baddeleyite-type hafnium oxide, substitutional Ba on the Hf site adjacent to substitutional Ta on the Hf site, defect charge -2, electron spin 1/2, point symmetry ~C1; PBEsol on HSE06 geometries; integrated spin density summed over all Ba sites: 0.00 electrons; integrated spin density summed over all Hf sites: 0.16 electrons; integrated spin density summed over all O sites: 0.30 electrons; integrated spin density summed over all Ta sites: 0.54 electrons
a-InGaZnO (In:Ga:Zn = 2:1:3), Zn atom (bonded to 4 O; 3.95 Å from the defect) at an O vacancy (charge +2; the missing O was bonded to 1 In, 1 Ga and 2 Zn; nearest metals Zn at 2.1 Å, Zn at 2.3 Å, In at 2.4 Å, Ga at 2.4 Å and Zn at 3.3 Å); DFT-r2SCAN (remark: not checked against measurements; a learned potential made the glass; without the cell's charged background, about 0.2 eV higher per unit of positive charge; with the core hole its sign may differ); initial-state Zn 1s core-level shift (CLS) from the mean Zn binding energy in the defect-free film: -0.27 eV; defect-induced initial-state shift in the Zn 1s binding energy of the same atom: -0.04 eV
a layer of atomic O on the Si/Ti-terminated TiSi(210) surface, axes b < c < a, 10.3 O atoms/nm²; rev-vdW-DF2 (remark: this method missed its lab check on pure metals); average adsorption energy per O atom relative to H2O(g) − H2(g), negative if exothermic: -1.45 eV
freestanding monolayer h-BN, one impact of a neutral 25 eV Ne atom, incident along the normal, aimed at a point 0.1 Å from the highest B atom, on a line that passes 0.10 Å from B at the top and 1.38 Å from N at the top, slab at 0 K, at the moment of the greatest force on the projectile; r2SCAN+rVV10 on r2SCAN geometries (remark: not checked against measurements; one trajectory, not a mean); potential energy relative to the slab at rest and the projectile at infinity: 15.21 eV
O at the Σ13(510)[001] symmetric tilt GB in bcc W, at interstitial sites, 1.3 atoms nm⁻² of solute; DFT-r2SCAN; shortest O-W contact: 1.99 Å; Bader charge q_B of the O impurity: -1.27 e; expansion normal to the boundary relative to the clean boundary: 0.07 Å
SiF4* dissociation into SiF3* and F* on Si-terminated NbSi2(10-12) with 5.2 preadsorbed Cl atoms per nm², lateral cell area: 1.53 nm²; optB88-vdW//rev-vdW-DF2 (remark: not checked against measurements); energy of reaction with all species adsorbed separately: -0.31 eV
initially bare TiN(100), then modified (added H: 22.4 per nm²), recoil ejection of NH3 from the surface, kick along the outward normal to the group NH3 as a whole, which has 1 N-Ti bond to the surface and whose N lies 0.64 Å below the highest atom, 0.71 nm² cell at 0 K, one trajectory after a recoil of 1.163 eV; r2SCAN molecular dynamics (remark: may be off, as the trajectory didn't conserve energy well); attractive force drawing NH3 back to the surface after 14.8 fs: 0.91 eV/Å; attractive force drawing NH3 back to the surface after 34.3 fs: 0.50 eV/Å; attractive force drawing NH3 back to the surface after 59.8 fs: 0.18 eV/Å; attractive force drawing NH3 back to the surface after 88.3 fs: 0.06 eV/Å; attractive force drawing NH3 back to the surface after 119.8 fs: 0.04 eV/Å
a Si dangling bond (backed by three Si) with added H near the interface of SiO2 on Si0.75Ge0.25(001) strained to Si, 0.8 Å into the Si0.75Ge0.25 from interface 2; DFT-HSE06 (remark: one site in one model; a lower structure may be missing; this method missed its lab check); H binding energy at fixed charge state q = 0 (free-atom reference, positive = bound): 3.36 eV; binding energy relative to an isolated H atom (positive if bound) with the Fermi level at the valence band maximum of Si0.75Ge0.25: 3.36 eV; E_bind(H) (isolated-atom reference, exothermic positive, E_F at midgap of Si0.75Ge0.25): 3.36 eV; H binding energy E_b (free-atom reference, positive if bound, E_F at the Si0.75Ge0.25 CBM): 3.12 eV
bixbyite indium oxide, substitutional Mg on the In site adjacent to the F interstitial, charge -1, spin 1/2, on the In site with 6 O at a mean 2.18 Å, about C1 symmetry, nucleus: In with 6 O at 2.13 to 2.26 Å, 2.26 Å from the atom with the most spin; DD-PBE0 on HSE06 geometries (remark: a lower, rearranged state exists; the isotropic part lacks core polarization); A_iso(¹¹⁵In): -71.0 MHz; ¹¹⁵In dipolar hyperfine coupling T (A∥ = A_iso + 2T): -2.38 MHz
zircon-type hafnium silicate, substitutional P on the Si site adjacent to substitutional Y on the Hf site, charge +1, spin 1/2, about Cs symmetry, nucleus: P with 4 O at 1.53 to 1.54 Å, part of the defect, 5.28 Å from the atom with the most spin; PBEsol on HSE06 geometries (remark: the isotropic part lacks core polarization; in a test radical the isotropic part was over 25% off the all-electron value); isotropic component of the phosphorus-31 hyperfine tensor: -0.25 MHz; axial hyperfine parameter b of phosphorus-31 (with A∥ = a + 2b): 0.09 MHz
Zn-Ge co-doped h-BN-like GaN (8.33% Zn, 8.33% Ge of cation sites), constrained to be planar, fully relaxed, single Ga40Zn4Ge4N48 SQS; HSE06 on r2SCAN+rVV10 geometries (remark: not checked against measurements); ΔE_v relative to wurtzite (anion alignment): 0.18 eV; LUMO level relative to the wurtzite phase's LUMO, aligned at the anions: -0.04 eV
free-standing (001) slab of antipolar orthorhombic (Pbca) Hf0.5Zr0.5O2 with 6 cation layers, indexed on a 10.0 × 5.2 × 5.1 Å cell, Hf and Zr in alternate planes, bare, doped with 1 Ge for Hf per 53 Å² cell, dopants in the outermost cation layer; r2SCAN+rVV10 (remark: not checked against measurements); solution energy (rutile GeO2 consumed, monoclinic HfO2 formed): -0.108 eV per Ge; ΔE_vac(doped) − ΔE_vac(undoped) with ΔE_vac taken as dopant-side face minus far face: 0.22 eV
amorphous InGaZnO4 (cooled at 3 K/ps), O atom (bonded to 1 In, 1 Ga and 1 Zn; 2.75 Å from the defect) at an O vacancy holding one H (charge -1; as H on metal; the missing O was bonded to 1 In, 1 Ga and 1 Zn; nearest metals Ga at 1.6 Å, In at 1.9 Å, Zn at 1.9 Å, Ga at 3.2 Å and In at 3.5 Å); DFT-r2SCAN (remark: not checked against measurements; a learned potential made the glass; metals trap two of the electrons, and in HSE06 such forms are almost never as stable as charge +1; includes a lasting rearrangement of the glass; without the cell's charged background, about 0.2 eV higher per unit of positive charge; with the core hole its sign may differ); initial-state O 1s core-level shift (CLS) from the mean O binding energy in the defect-free film: 0.30 eV; defect-induced initial-state shift in the O 1s binding energy of the same atom: -0.22 eV
H-saturated Si(100)-2×1 (two H per dimer, one on each Si), reaction Si-H* + LaCp3 → Si-La(C5H5)2* + CpH (ligand exchange on a hydrogen-ended surface), lateral cell size 1.18 nm²; r2SCAN+rVV10 (remark: not checked against measurements); adsorption energy prior to reaction (negative values indicate binding): -0.75 eV; energy of reaction ΔE_r (reactants and products both separated): 1.05 eV; ΔE from infinitely separated reactants to infinitely separated products for the best of the sites tested: 0.79 eV; ΔE_rxn from separated reactants to products still adsorbed on the surface: 0.28 eV; desorption energy of the gas-phase product: 0.77 eV
CH2CO adsorbed on Rh(100); detailed balance with unit sticking on optB88-vdW//rev-vdW-DF2 (remark: the same calculation in rev-vdW-DF2 missed its lab check on binding energies); log10 of the thermal desorption rate constant k_des in s⁻¹ at 200 °C: -4.6; log10 of the thermal desorption rate constant k_des in s⁻¹ at 300 °C: -0.6; log10 of the thermal desorption rate constant k_des in s⁻¹ at 400 °C: 2.1
rutile germanium dioxide, Ag interstitial, in the energetically most favorable arrangement on its migration route; DFT-r2SCAN (remark: not checked against measurements); V_rel (q = +2, E_F = VBM): 24.0 Å3; V_rel (q = +2, E_F = CBM): 40.5 Å3
a-HfO2 on a-Al2O3, Hf atom (bonded to 6 O at 2.00 to 2.23 Å; 2.7 Å from the defect's centre; 3.3 Å into the amorphous HfO2 from the interface) at an O vacancy (charge +2; 5.1 Å into the amorphous HfO2 from the interface) in a stack; PBEsol ΔSCF on HSE06 geometries (remark: atoms' shifts narrowly missed their lab check; one small model of the interface; includes a wider rearrangement of the stack; the frozen core made Hf's shifts 21% too large in test molecules); Hf 4f binding energy shift relative to the average inside the defect-free amorphous HfO2: 0.48 eV; Hf 4f initial-state shift with respect to the average binding energy in the interior of the amorphous HfO2 without the defect: 0.45 eV; final-state contribution to the Hf 4f core-level shift relative to the mean line inside defect-free amorphous HfO2: 0.03 eV
a-InGaZnO (In:Ga:Zn = 4:1:1), O atom (bonded to 2 In, 1 Ga and 1 Zn at 1.84 to 2.52 Å), pristine structure from quench run 5; r2SCAN with semicore states (remark: such values missed their lab check; a learned potential made the glass); NQCC C_Q for ¹⁷O: -3.20 MHz
AlN(0001) with H background coverage around the reaction site, reaction OH* + H* → O* + H2(g) (elimination from an adsorbed fragment; the group's H leaves with the other site's H, and its O atom bonds to that site) at two neighbouring top atoms (Al-OH and Al-H), 0.75 ML H coverage, 1.00 nm² surface cell; rev-vdW-DF2//r2SCAN+rVV10 (remark: not checked against measurements; the surface rearranged as it relaxed); desorption energy of the gaseous product: 0.11 eV
abstraction reaction RhH(CO)4 + F → Rh(CO)4 + HF in the gas phase; r2SCAN-D4//ωB97X-D3(BJ) (remark: the same calculation in ωB97M-V missed its lab check on transition metals' reaction enthalpies); heat of reaction ΔH at 298 K: -276.7 kJ/mol
the reaction 7 Al(C2H5)3(g) + [NiCl2]2(g) → Ni2Al3(s) + 4 Al(C2H5)2Cl(g) + 13 C2H4(g) + 13/2 H2(g); ωB97M-V with measured sublimation enthalpies and rev-vdW-DF2's formation energy of the solid (remark: this method missed its lab check); reaction enthalpy at 298 K: 1.76 eV
amorphous oxide of In and Ga in the atomic ratio 1:2, Ga atom (with a share of the trapped electrons; neighbours O at 1.82, 1.98 and 1.99 Å; nearest metal Ga at 2.42 Å; 1.44 Å from the defect) at an O vacancy (charge 0; the missing O was bonded to 3 Ga; nearest metals Ga at 1.4 Å, Ga at 1.6 Å, Ga at 2.3 Å, In at 3.2 Å and In at 3.7 Å); DFT-r2SCAN (remark: not checked against measurements; a learned potential made the glass; includes a lasting rearrangement of the glass; with the core hole its sign may differ); initial-state Ga 1s core-level shift (CLS) from the mean Ga binding energy in the defect-free film: -0.14 eV; defect-induced initial-state shift in the Ga 1s binding energy of the same atom: 0.05 eV
F diffusion along the coincidence interface of Cu(111) with Ru(0001), CSL-type match of 13:12 surface cells, in-plane rotation 16.1°, Ru strain -2.7% and -2.7%; DFT-r2SCAN (remark: this method missed its lab check; an idealized interface); substitutional F energy relative to the most stable F site there: 0.00 eV; energy of the F–vacancy complex on Cu sites above the most stable F configuration there: 0.48 eV; energy of the F interstitial relative to the lowest-energy F configuration there: 0.79 eV
amorphous In-Ga-Zn oxide (In:Ga:Zn = 10:1:1), O atom (bonded to 3 In and 1 Zn; 2.80 Å from the defect) at interstitial H (charge -1; as H on metal; nearest metals Ga at 1.6 Å, In at 2.9 Å, In at 3.1 Å, Zn at 3.2 Å and In at 3.3 Å); DFT-r2SCAN (remark: such values missed their lab check; a learned potential made the glass; the structure isn't a minimum in HSE06; usually not the lowest form at this charge); NQCC C_Q for ¹⁷O: 2.78 MHz; EFG tensor asymmetry: 0.48
pristine (110) face of NiAl, ordered monolayer of the alkyne C14H26 (R-C≡CH → RCC* + ½ H2, R = dodecyl), areal density 4.33 nm⁻², 1-molecule supercell; rev-vdW-DF2 (remark: not checked against measurements); reaction energy per molecule relative to the uncoated surface and gas-phase molecules (negative = favorable): -2.22 eV; energy change per unit area on reaction of the gas with the uncoated surface (negative if energy is released): -9.6 eV/nm²; work function Φ of the uncoated substrate: 4.95 eV
monoclinic zirconia, substitutional Ca on the Zr site adjacent to substitutional Ta on the Zr site, charge 0, spin 1/2, about C1 symmetry, nucleus: Ca with 7 O at 2.25 to 2.41 Å, part of the defect, 2.28 Å from the atom with the most spin; DFT-HSE06 (remark: this charge is never the stable one; the isotropic part lacks core polarization); A_iso(⁴³Ca): 2.77 MHz; anisotropic ⁴³Ca hyperfine constant b (A∥ = a + 2b): -0.20 MHz
zinc blende AlN with Dy on 25% of the cation sites, stress-free, one quasi-random Al36Dy12N48 cell; r2SCAN+rVV10 (remark: not checked against measurements); unit-cell dimension a: 4.581 Å
HI/Ir(111) (methylcyclopentadienyl precoverage 1.9 nm⁻²), lateral cell area: 1.61 nm²; rev-vdW-DF2 (remark: this method missed its lab check on clean surfaces); ΔE_ads (negative for stable adsorption): -0.48 eV
diffusion of the interstitial B along the (112)[1-10] symmetric tilt grain boundary in θ-CuAl2; DFT-PBEsol (remark: not checked against measurements); defect segregation energy with respect to bulk CuAl2 (negative = bound): -0.06 eV
InGaZnO4 (R3m) with Si on 4% of the Zn sites (4.9×10²⁰ cm⁻³), crystal with Ga and Zn in separate layers, periodic array of neutral dopants, at the undoped r2SCAN lattice, site symmetry m, no spin-orbit coupling; DFT-r2SCAN (remark: not checked against measurements); Ω_cell × rms electron–dopant matrix element M_kk′ for k and k′ 0.50 Å⁻¹ apart at 0.80 eV from the band edge: 49 eV Å³
second transition state in the aqueous oxidation of the Si-Si bond of SiF-Si at a corner of a ten-atom cage cut from silicon and capped with H, as on a (111) face (a cluster model of silicon) by H2O2 with F⁻, 3 further explicit waters, etchant at 1 mol/L, its parts already together, multistep oxidation; at this point: Si-O forms, Si-Si breaks, O-O breaks and H transfer; B3LYP-D4/C-PCM; interatomic distance r(Si-Si) for the bond to the departing group: 2.450 Å; magnitude of the imaginary vibrational frequency: 404 cm⁻¹
Ru(C2H5)Cp(CO)2_ads → Ru(C2H4)Cp(CO)2_ads + H_ads on Ru(0001) precovered with 3.1 nm⁻² C2H5, lateral cell area: 1.59 nm²; harmonic transition-state theory on optB88-vdW//rev-vdW-DF2 (remark: the same calculation in rev-vdW-DF2 missed its lab check on clean surfaces' barriers; the barrier may be too high, as the path starts above the reactants' lowest state; any barrier to entering the layer is left out; may be too fast, as any rise to the separated fragments isn't counted); log10(s_r) at 300 °C, with s_r the reactive sticking coefficient without blocking by the layer: 0.0